Calculated properties

tetragonal TiTa₂Al (P4/mmm)
functional: r²SCAN
reflectance (450 nm): 53 %
reflectance (550 nm): 53 %
reflectance (633 nm): 61 %
reflectance (650 nm): 61 %

tetragonal CoCuZnGa (P4mm)
functional: r²SCAN
reflectance (450 nm): 49 %
reflectance (550 nm): 45 %
reflectance (633 nm): 57 %
reflectance (650 nm): 58 %

YZr2P3 (Immm)
functional: r²SCAN
reflectance (450 nm): 36 %
reflectance (550 nm): 32 %
reflectance (633 nm): 30 %
reflectance (650 nm): 31 %

trigonal As₂Se₃ (P3̄1c)
functional: r2SCAN+rVV10
reflectance (450 nm): 59 %
reflectance (550 nm): 60 %
reflectance (633 nm): 56 %
reflectance (650 nm): 55 %

orthorhombic YScSi₂ (Amm2)
functional: r²SCAN
reflectance (450 nm): 44 %
reflectance (550 nm): 42 %
reflectance (633 nm): 41 %
reflectance (650 nm): 41 %

orthorhombic YAg₃Al₂ (Cmcm)
functional: r²SCAN
reflectance (450 nm): 53 %
reflectance (550 nm): 56 %
reflectance (633 nm): 57 %
reflectance (650 nm): 58 %

BaPtAuIn (R3m)
functional: r²SCAN
reflectance (450 nm): 44 %
reflectance (550 nm): 51 %
reflectance (633 nm): 60 %
reflectance (650 nm): 60 %

hexagonal YbB₂ (P6/mmm)
functional: r²SCAN
reflectance (450 nm): 42 %
reflectance (550 nm): 41 %
reflectance (633 nm): 47 %
reflectance (650 nm): 50 %